{"compound": "Ag2IrCl6", "space_group": "R-3", "method": "rVV10", "lowest optical phonon at the zone centre (negative if imaginary) [cm⁻¹]": 29.66}